Relaxed structures from a DFT study of interstitial Ni in Ge4SeS3 (P-1)

They can include metastable forms and reference structures, such as a clean host or a free molecule. Learned potentials proposed many of the starting structures, and made any amorphous part.

A periodic cell (Ge32NiS24Se8, charge +1, atomic moments summing to 0.9 μB), relaxed in r2SCAN+rVV10:
65
Lattice="2.3529 -11.3034 -0.0003 -11.5463 -0.0593 -0.0006 -3.515 2.8268 -10.6645" pbc="T T T"
Ni -3.026 -5.752 -10.303
Ge -8.065 -1.78 -9.472
Ge -5.753 1.06 -9.463
Ge -12.535 -7.535 -9.395
Ge -6.772 -7.484 -9.41
Ge -10.32 -4.63 -9.441
Ge -2.241 -1.805 -9.421
Ge -11.434 0.952 -9.355
S -9.153 -7.918 -9.104
S -3.403 -7.759 -9.08
S -6.853 -5.038 -9.05
Ge -4.563 -4.562 -9.104
S -10.437 -2.229 -9.095
S -4.636 -2.225 -9.064
S -13.837 0.548 -9.087
S -8.125 0.644 -9.093
S -12.719 -5.119 -9.032
S -9.757 -5.082 -7.067
S -5.193 0.668 -7.084
Se -7.565 -2.15 -6.957
S -10.926 0.571 -6.984
Se -6.318 -7.824 -6.921
Se -0.515 -7.825 -6.918
Se -1.761 -2.148 -6.931
S -4.021 -4.996 -6.848
Ge -9.555 -7.474 -6.747
Ge -3.83 -7.423 -6.658
Ge -7.421 -4.665 -6.666
Ge -10.786 -1.845 -6.701
Ge -5.08 -1.71 -6.671
Ge -8.532 0.945 -6.7
Ge -2.81 0.957 -6.72
Ge -1.628 -4.645 -6.619
Ge -9.811 -9.654 -4.162
Ge -4.174 -9.525 -3.985
Ge -1.972 -6.745 -3.964
Ge -11.116 -3.927 -3.964
Ge -5.37 -3.855 -3.953
Ge -8.868 -1.159 -3.964
Ge -7.746 -6.792 -3.942
Ge -3.11 -1.085 -3.939
Se -12.114 -0.845 -3.783
S -7.505 -9.206 -3.716
S -1.809 -9.137 -3.704
Se -11.004 -6.457 -3.727
Se -5.244 -6.383 -3.729
S -8.739 -3.564 -3.66
S -2.986 -3.488 -3.661
Se -6.353 -0.745 -3.747
S 1.158 -9.23 -1.718
S -4.652 -9.178 -1.615
S -8.12 -6.382 -1.553
S -2.357 -6.32 -1.598
S -5.826 -3.533 -1.581
S -0.057 -3.521 -1.603
S -9.255 -0.724 -1.601
S -3.484 -0.679 -1.556
Ge -7.04 -9.61 -1.344
Ge -1.25 -9.548 -1.347
Ge -10.486 -6.81 -1.263
Ge -4.724 -6.77 -1.259
Ge -8.22 -3.941 -1.294
Ge -2.453 -3.904 -1.324
Ge -11.632 -1.143 -1.28
Ge -5.868 -1.109 -1.243

A periodic cell (Ge32NiS24Se8, charge +1, atomic moments summing to 0.9 μB), relaxed in r2SCAN+rVV10 with forces of up to 0.18 eV/Å left:
65
Lattice="2.3529 -11.3034 -0.0003 -11.5463 -0.0593 -0.0006 -3.515 2.8268 -10.6645" pbc="T T T"
Ge -6.833 -7.449 -9.409
Ge -1.084 -7.408 -9.43
Ge -8.084 -1.792 -9.416
Ge -2.282 -1.771 -9.443
Ge -11.48 1.01 -9.388
Ge -5.714 1.027 -9.369
Ge -4.507 -4.656 -9.325
Ge -10.313 -4.618 -9.349
S -9.214 -7.855 -9.125
S -3.454 -7.859 -9.079
S -12.692 -5.057 -9.069
S -10.456 -2.203 -9.083
S -4.663 -2.221 -9.126
S -13.877 0.597 -9.109
S -8.105 0.63 -9.08
S -6.894 -5.024 -8.972
Se -0.56 -7.794 -6.961
S -3.97 -5.053 -6.955
S -9.831 -5.03 -6.982
S -10.967 0.633 -7.02
S -5.173 0.601 -7.034
Se -6.331 -7.81 -6.928
Se -7.582 -2.114 -6.918
Se -1.802 -2.127 -6.934
Ge -5.042 -1.804 -6.751
Ge -9.603 -7.447 -6.745
Ge -3.816 -7.449 -6.706
Ge -1.61 -4.65 -6.69
Ge -10.841 -1.769 -6.713
Ge -8.584 0.972 -6.707
Ge -2.79 0.979 -6.743
Ge -7.533 -4.59 -6.518
Ge -4.176 -9.55 -4.085
Ge -9.926 -9.565 -4.018
Ge -1.953 -6.738 -4.046
Ge -11.156 -3.875 -3.986
Ge -5.333 -3.858 -3.957
Ge -8.914 -1.104 -3.995
Ge -3.093 -1.141 -4.009
S -1.784 -9.167 -3.857
Ge -7.748 -6.776 -3.942
Se -11.006 -6.405 -3.778
Se -6.39 -0.75 -3.78
Se -5.243 -6.379 -3.722
S -8.766 -3.511 -3.699
Se -12.152 -0.776 -3.731
S -7.587 -9.167 -3.614
S -2.962 -3.52 -3.595
S -4.624 -9.186 -1.671
Ge -1.26 -9.569 -1.592
S 1.042 -9.126 -1.635
S -2.348 -6.377 -1.621
S -8.179 -6.331 -1.588
S -5.856 -3.49 -1.598
S -0.026 -3.505 -1.591
S -9.268 -0.717 -1.597
S -3.539 -0.609 -1.621
Ge 0.984 -6.683 -1.287
Ge -8.253 -3.899 -1.326
Ge -5.932 -1.062 -1.287
Ge -7.02 -9.622 -1.249
Ge -4.767 -6.727 -1.237
Ge -2.397 -3.907 -1.221
Ge -11.635 -1.146 -1.22
Ni -2.845 -8.32 -0.478

A periodic cell (Ge32NiS24Se8), relaxed in r2SCAN+rVV10 with forces of up to 0.13 eV/Å left:
65
Lattice="2.3529 -11.3034 -0.0003 -11.5463 -0.0593 -0.0006 -3.515 2.8268 -10.6645" pbc="T T T"
Ge -1.083 -7.395 -9.459
Ge -6.758 -7.53 -9.391
Ge -10.29 -4.62 -9.383
Ge -8.066 -1.789 -9.441
Ge -2.267 -1.76 -9.447
Ge -11.476 1.013 -9.378
Ge -5.718 1.036 -9.381
Ge -4.4 -4.696 -9.295
S -9.179 -7.861 -9.112
S -3.466 -7.842 -9.093
S -6.761 -5.127 -9.065
S -12.671 -5.044 -9.075
S -10.429 -2.201 -9.086
S -4.629 -2.25 -9.107
S -13.876 0.605 -9.09
S -8.099 0.614 -9.064
Se -0.562 -7.769 -6.971
S -9.749 -5.04 -7.023
Se -7.535 -2.179 -6.957
S -10.961 0.625 -7.007
S -5.175 0.608 -7.034
S -3.916 -5.062 -6.899
Se -1.772 -2.12 -6.941
Se -6.301 -7.85 -6.842
Ge -9.59 -7.451 -6.754
Ge -5.014 -1.802 -6.751
Ge -3.776 -7.476 -6.685
Ge -7.415 -4.664 -6.654
Ge -1.558 -4.641 -6.679
Ge -10.823 -1.77 -6.71
Ge -8.574 0.942 -6.667
Ge -2.796 1.004 -6.723
Ge -4.135 -9.602 -4.067
Ge -9.92 -9.552 -3.984
Ge -7.656 -6.827 -3.973
Ge -1.931 -6.742 -4.034
Ge -11.123 -3.892 -3.977
Ge -5.324 -3.941 -3.964
Ge -8.899 -1.156 -3.98
Ge -3.144 -1.091 -3.968
S -1.748 -9.16 -3.796
Se -10.97 -6.409 -3.78
Se -6.371 -0.839 -3.815
Se -5.153 -6.481 -3.672
S -8.748 -3.552 -3.681
Se -12.177 -0.768 -3.745
S -7.551 -9.215 -3.636
S -2.972 -3.485 -3.631
S -4.561 -9.414 -1.69
S 1.073 -9.124 -1.617
S -8.121 -6.371 -1.604
S -2.3 -6.307 -1.629
S -5.821 -3.548 -1.614
S -0.035 -3.481 -1.596
S -9.286 -0.733 -1.599
S -3.568 -0.589 -1.599
Ge -1.299 -9.502 -1.455
Ge -6.939 -9.618 -1.291
Ge -10.501 -6.754 -1.285
Ge -8.199 -3.953 -1.317
Ge -2.413 -3.887 -1.267
Ge -5.951 -1.072 -1.305
Ge -4.726 -6.606 -1.153
Ge -11.651 -1.132 -1.249
Ni -3.056 -8.2 -0.66

A periodic cell (Ge32NiS24Se8), relaxed in r2SCAN+rVV10 with forces of up to 0.16 eV/Å left:
65
Lattice="2.3529 -11.3034 -0.0003 -11.5463 -0.0593 -0.0006 -3.515 2.8268 -10.6645" pbc="T T T"
Ge -4.501 -4.95 -9.49
Ge -6.871 -7.475 -9.405
Ge -1.072 -7.43 -9.383
Ge -8.003 -1.831 -9.375
Ge -2.314 -1.738 -9.425
Ge -11.501 1.006 -9.354
Ge -10.286 -4.663 -9.337
Ge -5.644 0.963 -9.317
S -9.235 -7.883 -9.075
S -12.667 -5.067 -9.073
S -6.92 -5.065 -9.1
S -10.404 -2.251 -9.069
S -4.732 -1.849 -9.063
S -8.057 0.578 -9.067
S -13.871 0.679 -9.071
S -3.436 -7.856 -9.05
S -4.012 -4.974 -7.074
S -9.753 -5.064 -6.985
S -10.94 0.588 -7.002
Se -6.347 -7.83 -6.912
Se -0.575 -7.763 -6.899
Se -7.548 -2.192 -6.885
Se -1.797 -2.133 -6.915
S -5.176 0.661 -6.935
Ge -9.606 -7.466 -6.705
Ge -3.843 -7.384 -6.713
Ge -7.373 -4.712 -6.71
Ge -1.647 -4.649 -6.718
Ge -10.829 -1.818 -6.713
Ge -5.03 -1.782 -6.674
Ge -8.555 0.942 -6.711
Ge -2.793 1.009 -6.7
Ge -9.903 -9.6 -3.976
Ge -4.175 -9.536 -3.965
Ge -1.947 -6.759 -3.975
Ge -11.141 -3.925 -3.977
Ge -8.91 -1.141 -3.956
Ge -3.127 -1.089 -3.982
Ge -7.704 -6.813 -3.949
Ge -5.411 -3.895 -3.947
Se -10.976 -6.466 -3.787
S -1.799 -9.154 -3.662
Se -5.213 -6.409 -3.658
S -3.037 -3.49 -3.69
Se -12.151 -0.811 -3.7
Se -6.389 -0.763 -3.729
S -7.549 -9.206 -3.628
S -8.781 -3.545 -3.647
S -4.62 -9.216 -1.574
S 1.12 -9.185 -1.591
S -8.175 -6.358 -1.563
S -2.314 -6.262 -1.559
S -0.11 -3.564 -1.593
S -5.865 -3.541 -1.572
S -9.274 -0.736 -1.571
S -3.522 -0.684 -1.596
Ge -10.479 -6.885 -1.353
Ge -7.012 -9.621 -1.26
Ge -1.286 -9.586 -1.308
Ge -8.27 -3.918 -1.277
Ge -2.534 -3.848 -1.336
Ge -5.9 -1.122 -1.227
Ge -0.101 -1.118 -1.185
Ge -4.689 -6.813 -1.139
Ni -0.584 -5.888 -0.094

A periodic cell (Ge32NiS24Se8, charge -1, atomic moments summing to 0.6 μB), relaxed in r2SCAN+rVV10 with forces of up to 0.22 eV/Å left:
65
Lattice="2.3529 -11.3034 -0.0003 -11.5463 -0.0593 -0.0006 -3.515 2.8268 -10.6645" pbc="T T T"
Ge -12.599 -7.468 -9.474
Ge -2.254 -1.795 -9.452
Ge -6.853 -7.437 -9.438
Ge -10.27 -4.658 -9.37
Ge -4.527 -4.634 -9.388
Ge -8.02 -1.779 -9.439
Ge -11.445 1.018 -9.407
Ge -5.68 1.04 -9.389
S -9.214 -7.867 -9.086
S -3.442 -7.83 -9.143
S -12.667 -5.062 -9.088
S -6.914 -5.018 -9.072
S -10.397 -2.227 -9.102
S -4.624 -2.219 -9.075
S -13.837 0.577 -9.127
S -8.06 0.64 -9.072
S -3.957 -5.072 -6.986
S -9.762 -5.049 -6.987
S -10.943 0.607 -7.041
S -5.127 0.665 -6.997
Se -6.362 -7.801 -6.907
Se -0.612 -7.822 -6.934
Se -7.537 -2.138 -6.932
Se -1.762 -2.149 -6.947
Ge -3.883 -7.431 -6.823
Ge -2.711 0.949 -6.761
Ge -9.592 -7.457 -6.658
Ge -7.394 -4.674 -6.687
Ge -1.572 -4.677 -6.706
Ge -10.797 -1.797 -6.726
Ge -5.025 -1.758 -6.679
Ge -8.562 0.956 -6.682
Ni -2.532 -8.468 -5.237
Ge -4.435 -9.414 -4.157
Ge -2.066 -6.439 -4.116
Ge -10.082 -9.461 -3.995
Ge -7.775 -6.768 -3.969
Ge -11.12 -3.867 -3.99
Ge -5.346 -3.803 -3.967
Ge -8.891 -1.106 -3.985
Ge -3.224 -0.98 -3.931
S -1.291 -9.49 -3.819
Se -11.029 -6.378 -3.785
Se -12.228 -0.701 -3.817
Se -6.407 -0.649 -3.79
S -7.552 -9.147 -3.702
Se -5.263 -6.327 -3.746
S -8.738 -3.512 -3.686
S -2.982 -3.502 -3.673
S -4.568 -9.143 -1.731
S -2.347 -6.367 -1.682
S 1.161 -9.119 -1.577
S -8.158 -6.333 -1.597
S -5.852 -3.482 -1.607
S -0.081 -3.454 -1.63
S -9.316 -0.675 -1.634
Ge -1.283 -9.506 -1.459
S -3.523 -0.698 -1.543
Ge -6.998 -9.536 -1.395
Ge -2.477 -3.929 -1.362
Ge -4.7 -6.764 -1.28
Ge 1.009 -6.71 -1.289
Ge -8.246 -3.911 -1.334
Ge -5.913 -1.056 -1.286
Ge -0.166 -1.018 -1.341

A periodic cell (Ge32NiS24Se8, charge -1, atomic moments summing to 0.5 μB), relaxed in r2SCAN+rVV10 with forces of up to 0.11 eV/Å left:
65
Lattice="2.3529 -11.3034 -0.0003 -11.5463 -0.0593 -0.0006 -3.515 2.8268 -10.6645" pbc="T T T"
Ge -12.57 -7.457 -9.472
Ge -6.857 -7.409 -9.44
Ge -8.03 -1.756 -9.422
Ge -2.256 -1.723 -9.423
Ge -11.464 1.047 -9.367
Ge -5.684 1.04 -9.387
Ge -10.293 -4.631 -9.349
Ge -4.514 -4.593 -9.34
S -3.399 -7.845 -9.074
S -12.684 -5.034 -9.073
S -6.905 -4.996 -9.063
S -10.403 -2.204 -9.07
S -4.63 -2.166 -9.063
S -13.861 0.629 -9.079
S -8.089 0.659 -9.066
S -9.22 -7.848 -9.045
Se -0.558 -7.747 -6.962
S -9.759 -5.031 -6.977
S -3.974 -5.028 -6.978
S -10.942 0.632 -7.01
S -5.184 0.65 -7.028
Se -6.334 -7.773 -6.941
Se -7.528 -2.133 -6.92
Se -1.753 -2.108 -6.924
Ge -9.584 -7.439 -6.659
Ge -3.811 -7.423 -6.664
Ge -7.39 -4.661 -6.675
Ge -1.601 -4.643 -6.693
Ge -10.797 -1.767 -6.698
Ge -5.021 -1.746 -6.69
Ge -8.56 1.007 -6.692
Ge -2.807 1.036 -6.701
Ge -4.108 -9.555 -4.058
Ge -1.895 -6.768 -4.078
Ge -10.003 -9.51 -3.973
Ge -7.695 -6.727 -3.974
Ge -11.107 -3.9 -3.954
S -1.714 -9.193 -3.908
Ge -5.341 -3.902 -3.936
Ge -8.877 -1.105 -3.949
Ge -3.14 -1.049 -3.925
Se -6.346 -0.79 -3.76
Se -12.17 -0.737 -3.757
S -7.596 -9.133 -3.713
Se -10.905 -6.423 -3.74
Se -5.167 -6.421 -3.672
S -8.745 -3.497 -3.63
S -2.978 -3.471 -3.647
Ni -2.771 -8.34 -2.165
S 1.136 -9.134 -1.562
S -8.076 -6.331 -1.576
S -5.806 -3.534 -1.569
S -0.052 -3.454 -1.585
S -9.313 -0.637 -1.592
S -4.627 -9.357 -1.542
S -2.145 -6.299 -1.534
S -3.506 -0.648 -1.54
Ge -7.104 -9.505 -1.36
Ge -8.191 -3.931 -1.27
Ge -2.445 -3.876 -1.299
Ge -11.668 -1.097 -1.261
Ge -10.467 -6.764 -1.235
Ge -4.574 -6.849 -1.161
Ge -5.889 -1.089 -1.247
Ge -1.178 -9.585 -0.966

A periodic cell (Ge32NiS24Se8, charge -2), relaxed in r2SCAN+rVV10 with forces of up to 0.10 eV/Å left:
65
Lattice="2.3529 -11.3034 -0.0003 -11.5463 -0.0593 -0.0006 -3.515 2.8268 -10.6645" pbc="T T T"
Ni -3.642 0.774 -10.652
Ge -8.063 -1.725 -9.462
Ge -5.533 1.116 -9.5
Ge -6.852 -7.459 -9.42
Ge -10.301 -4.692 -9.357
Ge -1.106 -7.473 -9.344
Ge -4.485 -4.683 -9.323
Ge -13.689 -1.974 -9.325
Ge -11.367 0.934 -9.348
S -9.22 -7.93 -9.063
S -3.472 -7.819 -9.058
S -6.903 -5.033 -9.06
S -10.423 -2.262 -9.06
S -4.56 -2.277 -9.051
S -13.785 0.44 -9.051
S -8.156 0.66 -9.117
S -12.69 -5.058 -9.012
S -5.115 0.623 -7.061
S -9.745 -5.077 -6.985
S -3.977 -5.053 -6.955
Se -7.513 -2.165 -6.961
S -10.947 0.574 -6.973
Se -0.549 -7.854 -6.877
Se -6.363 -7.833 -6.914
Se -1.72 -2.194 -6.825
Ge -8.546 0.93 -6.75
Ge -9.586 -7.489 -6.691
Ge -3.856 -7.46 -6.672
Ge -7.377 -4.687 -6.694
Ge -10.754 -1.832 -6.669
Ge -5.007 -1.772 -6.712
Ge -1.589 -4.726 -6.647
Ge -2.795 0.914 -6.649
Ge -10.022 -9.478 -4.021
Ge -1.928 -6.724 -3.95
Ge -4.138 -9.5 -3.95
Ge -7.72 -6.759 -3.894
Ge -5.289 -3.859 -3.905
Ge -8.8 -1.077 -3.903
Ge -3.061 -1.058 -3.875
Se -10.971 -6.336 -3.773
Ge -11.145 -3.771 -3.839
Se -6.259 -0.743 -3.81
S -1.754 -9.136 -3.742
Se -5.196 -6.395 -3.696
S -8.738 -3.499 -3.653
Se -12.096 -0.677 -3.706
S -7.648 -9.16 -3.631
S -2.931 -3.47 -3.59
S 0.972 -9.018 -1.673
S -4.479 -9.224 -1.612
S -2.296 -6.382 -1.579
S -8.146 -6.311 -1.552
S -5.826 -3.505 -1.565
S -8.93 -0.722 -1.565
S -3.499 -0.595 -1.559
S 0.017 -3.703 -1.452
Ge -1.394 -9.456 -1.369
Ge -7.276 -9.685 -1.296
Ge 0.982 -6.585 -1.262
Ge -8.229 -3.869 -1.309
Ge -5.89 -1.05 -1.284
Ge -4.633 -6.897 -1.232
Ge -2.322 -3.919 -1.216
Ge -11.391 -0.282 -1.243

A periodic cell (Ge32NiS24Se8, charge -2), relaxed in r2SCAN+rVV10 with forces of up to 0.11 eV/Å left:
65
Lattice="2.3529 -11.3034 -0.0003 -11.5463 -0.0593 -0.0006 -3.515 2.8268 -10.6645" pbc="T T T"
Ge -8.136 -1.724 -9.46
Ge -1.21 -7.878 -9.387
Ge -6.88 -7.455 -9.403
Ge -2.247 -1.751 -9.442
Ge -11.505 0.983 -9.415
Ge -5.753 1.127 -9.365
Ge -10.348 -4.725 -9.335
Ge -4.488 -4.568 -9.334
S -3.662 -7.714 -9.218
S -13.847 0.571 -9.221
S -8.316 0.659 -9.174
S -9.292 -7.866 -9.106
S -6.886 -5.013 -9.085
S -10.461 -2.265 -9.099
S -4.634 -2.117 -9.118
S -12.658 -5.18 -9.024
Ni -3.491 1.649 -7.707
S -5.476 0.816 -7.09
S -9.697 -5.04 -6.987
S -3.983 -4.961 -6.999
Se -7.523 -2.143 -6.986
S -11.058 0.628 -7.042
Se -6.363 -7.808 -6.907
Se -1.788 -2.078 -6.946
Ge -3.827 -7.411 -6.836
Ge -5.049 -1.516 -6.778
Ge -8.645 0.948 -6.788
Ge -9.54 -7.449 -6.706
Ge -7.339 -4.647 -6.724
Ge -1.595 -4.622 -6.721
Ge -10.848 -1.763 -6.737
Se -0.49 -7.649 -6.628
Ge -2.731 1.259 -5.556
Ge -9.847 -9.481 -4.002
Ge -4.325 -9.427 -3.98
Ge -7.626 -6.927 -3.952
Ge -1.889 -6.674 -3.997
Ge -11.069 -3.865 -3.982
Ge -5.282 -3.797 -3.996
Ge -8.837 -1.115 -3.99
Ge -2.951 -1.035 -3.892
Se -6.333 -0.654 -3.78
S -1.808 -9.104 -3.685
Se -10.941 -6.38 -3.691
Se -5.153 -6.31 -3.722
S -8.683 -3.539 -3.688
S -2.902 -3.459 -3.653
Se -12.018 -0.716 -3.664
S -7.19 -9.276 -3.642
S 1.138 -9.147 -1.652
S -4.507 -9.152 -1.565
S -8.057 -6.388 -1.591
S -2.291 -6.288 -1.585
S -5.788 -3.476 -1.631
S 0.031 -3.513 -1.603
S -9.132 -0.734 -1.587
S -3.448 -0.621 -1.56
Ge -6.929 -9.591 -1.269
Ge -1.217 -9.512 -1.285
Ge -8.171 -3.944 -1.332
Ge -2.365 -3.878 -1.28
Ge -5.847 -1.045 -1.265
Ge -10.428 -6.801 -1.195
Ge -4.65 -6.736 -1.219
Ge -11.462 -1.156 -1.114

A periodic cell (Ge72NiS54Se18, charge -2), relaxed in r2SCAN+rVV10:
145
Lattice="6.8548 8.5378 -10.6638 6.9353 8.5062 10.6651 10.3842 -8.4173 -10.6642" pbc="T T T"
Se 17.784 0.818 -17.623
Ge 14.472 1.179 -17.344
Ge 14.203 -0.906 -14.682
Ge 18.851 4.75 -14.662
Ge 16.449 1.885 -14.643
Ge 13.058 4.753 -14.634
Se 14.359 -3.42 -14.442
S 16.587 -0.539 -14.39
Se 13.175 2.231 -14.4
Se 18.959 2.23 -14.39
S 15.425 5.104 -14.313
S 21.218 5.119 -14.312
S 11.474 -3.46 -12.266
S 13.746 -0.594 -12.323
S 10.274 2.222 -12.25
S 16.056 2.249 -12.276
S 12.56 5.06 -12.268
S 18.347 5.081 -12.292
Ge 10.182 4.644 -11.952
Ge 11.395 -1.042 -11.934
Ge 13.685 1.803 -11.909
Ge 15.964 4.661 -11.946
Ge 12.523 7.48 -11.887
Ge 18.287 7.499 -11.918
Ge 19.505 4.06 -9.456
Ge 10.346 -7.247 -9.436
Ge 12.85 -4.637 -9.361
Ge 9.362 -1.741 -9.415
Ge 15.969 -1.334 -9.364
Ge 17.354 0.776 -9.361
Ge 11.69 1.076 -9.372
Ge 8.116 3.949 -9.43
Ge 13.949 3.95 -9.387
Ge 10.454 6.767 -9.365
Ge 21.949 6.848 -9.353
Ge 16.256 6.765 -9.317
S 12.762 -2.298 -9.217
S 14.885 0.931 -9.178
S 10.048 -4.919 -9.087
S 9.278 0.694 -9.083
S 11.555 3.499 -9.107
S 17.193 3.817 -9.145
S 8.06 6.368 -9.077
S 13.852 6.408 -9.078
S 19.585 6.478 -9.05
S 10.327 9.178 -9.065
S 16.083 9.235 -9.064
S 21.808 9.245 -9.059
S 6.418 0.648 -7.016
S 12.183 0.61 -7.046
Se 8.616 3.551 -6.953
Se 20.115 3.61 -6.98
S 5.187 6.319 -7.015
S 10.982 6.318 -7.021
Se 13.165 9.269 -6.952
S 7.396 -4.949 -6.923
Se 9.857 -2.106 -6.945
Ge 12.432 -1.839 -6.9
Se 14.348 3.632 -6.899
S 16.707 6.452 -6.933
Se 18.919 9.285 -6.905
Ge 9.817 -4.637 -6.751
Ge 14.541 1.073 -6.828
Ge 11.143 3.912 -6.758
Ge 16.886 4.019 -6.821
Ge 6.636 -1.755 -6.728
Ge 8.785 1.022 -6.737
Ge 5.302 3.912 -6.742
Ge 7.553 6.715 -6.726
Ge 13.341 6.736 -6.735
Ge 19.075 6.769 -6.679
Ge 9.911 9.596 -6.687
Ge 15.679 9.599 -6.7
Ge 14.24 -1.016 -3.97
Ge 10.809 1.861 -3.982
Ge 16.59 1.893 -3.989
Ge 7.293 4.59 -4.025
Ge 13.035 4.647 -3.958
Ge 18.794 4.661 -3.98
Ge 9.627 7.527 -3.969
Ge 15.403 7.548 -3.975
Ge 8.44 -1.034 -3.946
Ge 5.027 1.856 -3.944
Ge 11.825 10.314 -3.92
Ge 17.609 10.314 -3.95
Ge 14.216 13.213 -3.935
Se 9.798 4.994 -3.766
Se 5.175 -0.665 -3.703
Se 10.956 -0.657 -3.737
S 7.409 2.195 -3.687
S 13.172 2.24 -3.676
S 18.954 2.257 -3.68
Se 15.544 5.024 -3.729
S 11.987 7.903 -3.657
Se 14.338 10.686 -3.712
S 17.761 7.915 -3.639
S 16.59 13.574 -3.636
S 6.901 5.014 -1.676
S 8.034 -0.619 -1.581
S 13.803 -0.595 -1.593
S 4.547 2.191 -1.59
S 10.307 2.195 -1.616
S 16.071 2.219 -1.619
S 12.615 5.048 -1.591
S 9.109 7.83 -1.605
S 14.898 7.866 -1.608
S 11.425 10.7 -1.556
S 13.724 13.523 -1.569
S 2.27 -0.659 -1.543
Ge 6.739 7.404 -1.413
Ge 2.152 1.789 -1.296
Ge 7.912 1.801 -1.319
Ge 13.684 1.824 -1.318
Ge 10.238 4.61 -1.272
Ge 4.528 4.653 -1.257
Ge 12.519 7.465 -1.304
Ge 11.33 13.12 -1.274
Ge 16.037 4.636 -1.244
Ge 9.03 10.266 -1.202
Ge 14.843 10.28 -1.233
Ge 13.687 15.948 -1.193
Ni 4.37 5.187 0.92
Ge 5.796 1.173 1.229
Ge 11.571 1.154 1.261
Ge 10.604 6.697 1.317
Ge 12.811 9.578 1.301
Ge 8.233 3.831 1.385
Ge 14 3.898 1.357
S 11.515 3.56 1.628
S 13.924 6.332 1.574
S 10.437 9.135 1.596
S 12.683 12.002 1.565
S 5.728 3.65 1.69
S 8.278 6.184 1.718
S 2.931 3.446 3.716
S 8.679 3.463 3.733
S 7.587 9.06 3.654
Se 11.055 6.365 3.795
Se 5.294 6.443 3.853
Ge 9.928 9.515 3.942
Ge 11.09 3.822 3.986
Ge 5.286 3.891 4.084
Ge 7.784 6.7 4.131
Ge 9.6 7.446 6.76
Se 6.362 7.795 6.981

A periodic cell (Ge32NiS24Se8), relaxed in r2SCAN+rVV10 with forces of up to 0.14 eV/Å left:
65
Lattice="2.3529 -11.3034 -0.0003 -11.5463 -0.0593 -0.0006 -3.515 2.8268 -10.6645" pbc="T T T"
Ni -3.824 0.292 -10.479
Ge -6.836 -7.414 -9.428
Ge -1.041 -7.372 -9.389
Ge -4.51 -4.612 -9.356
Ge -13.731 -1.841 -9.409
Ge -7.967 -1.807 -9.424
Ge -11.413 1.042 -9.384
Ge -10.28 -4.636 -9.343
Ge -5.629 1.08 -9.289
S -9.202 -7.855 -9.066
S -3.412 -7.842 -9.072
S -6.906 -5.006 -9.053
S -10.354 -2.215 -9.071
S -7.995 0.625 -9.075
S -12.677 -5.03 -9.032
S -4.579 -2.182 -9.048
S -13.802 0.579 -8.996
S -9.752 -5.033 -6.979
S -3.986 -5.009 -6.993
S -10.892 0.607 -7.029
S -5.148 0.653 -6.953
Se -6.324 -7.804 -6.939
Se -0.554 -7.757 -6.9
Se -7.492 -2.152 -6.919
Se -1.705 -2.128 -6.897
Ge -9.587 -7.437 -6.683
Ge -3.829 -7.402 -6.679
Ge -7.373 -4.674 -6.677
Ge -10.744 -1.796 -6.7
Ge -4.987 -1.768 -6.675
Ge -8.525 0.98 -6.699
Ge -1.612 -4.643 -6.648
Ge -2.797 1.031 -6.598
Ge -9.91 -9.576 -3.964
Ge -4.13 -9.522 -3.978
Ge -7.722 -6.744 -3.95
Ge -11.106 -3.874 -3.964
Ge -5.349 -3.859 -3.965
Ge -1.932 -6.755 -3.934
Ge -8.878 -1.072 -3.937
Ge -3.087 -1.092 -3.936
Se -10.964 -6.437 -3.761
S -1.759 -9.165 -3.675
S -7.545 -9.145 -3.672
Se -5.206 -6.384 -3.735
S -2.984 -3.493 -3.705
Se -12.11 -0.821 -3.669
Se -6.351 -0.74 -3.744
S -8.749 -3.473 -3.648
S -4.602 -9.167 -1.608
S 1.144 -9.136 -1.609
S -2.339 -6.393 -1.569
S -8.114 -6.306 -1.582
S -0.086 -3.76 -1.59
S -5.818 -3.512 -1.589
S -3.483 -0.67 -1.568
S -9.225 -0.605 -1.562
Ge -1.239 -9.551 -1.316
Ge -6.976 -9.507 -1.317
Ge -10.497 -6.737 -1.263
Ge -8.216 -3.893 -1.299
Ge -2.428 -3.933 -1.327
Ge -4.681 -6.768 -1.249
Ge -5.857 -1.097 -1.247
Ge -11.602 -0.753 -1.132

A periodic cell (Ge32NiS24Se8, charge -2), relaxed in r2SCAN+rVV10 with forces of up to 0.21 eV/Å left:
65
Lattice="2.3529 -11.3034 -0.0003 -11.5463 -0.0593 -0.0006 -3.515 2.8268 -10.6645" pbc="T T T"
Ni -9.532 -2.749 -10.606
Ge -7.664 -1.819 -9.557
Ge -10.158 -4.767 -9.522
Ge -12.591 -7.436 -9.42
Ge -6.85 -7.42 -9.411
Ge -4.441 -4.598 -9.356
Ge -13.573 -1.906 -9.36
Ge -11.33 0.839 -9.282
Ge -5.657 1.002 -9.338
S -9.19 -7.863 -9.084
S -3.416 -7.855 -9.112
S -12.632 -5.045 -9.102
S -6.856 -5.012 -9.077
S -10.841 -1.902 -9.074
S -13.747 0.536 -9.076
S -8.03 0.613 -9.103
S -4.568 -2.236 -9.044
S -9.793 -4.959 -7.108
S -3.965 -5.056 -7.005
Se -7.603 -2.162 -6.992
S -5.103 0.575 -6.967
Se -6.297 -7.83 -6.942
Se -0.537 -7.812 -6.941
S -10.896 0.629 -6.882
Ge -9.579 -7.367 -6.773
Se -1.812 -2.161 -6.807
Ge -3.794 -7.449 -6.748
Ge -7.406 -4.654 -6.717
Ge -1.568 -4.678 -6.693
Ge -5.001 -1.859 -6.699
Ge -10.751 -1.839 -6.688
Ge -8.511 0.942 -6.716
Ge -2.721 0.943 -6.722
Ge -11.186 -3.847 -3.991
Ge -5.38 -3.847 -4.009
Ge -8.906 -1.072 -3.983
Ge -3.152 -1.081 -3.974
Ge -4.125 -9.554 -3.944
Ge -9.936 -9.528 -3.936
Ge -7.713 -6.754 -3.934
Ge -1.897 -6.769 -3.948
Se -5.18 -6.38 -3.854
Se -10.954 -6.381 -3.723
S -8.778 -3.478 -3.707
S -3.005 -3.476 -3.696
Se -12.146 -0.751 -3.691
Se -6.354 -0.754 -3.666
S -1.758 -9.17 -3.63
S -7.557 -9.139 -3.622
S 1.156 -9.155 -1.556
S -2.34 -6.315 -1.556
S -0.075 -3.51 -1.57
S -9.292 -0.697 -1.573
S -4.622 -9.189 -1.54
S -8.032 -6.259 -1.527
S -5.879 -3.61 -1.537
S -3.5 -0.702 -1.542
Ge -4.677 -6.776 -1.395
Ge -2.482 -3.864 -1.278
Ge -8.318 -3.824 -1.345
Ge -7.03 -9.593 -1.247
Ge -1.242 -9.595 -1.243
Ge -10.45 -6.776 -1.177
Ge -0.125 -1.091 -1.191
Ge -5.878 -1.144 -1.11
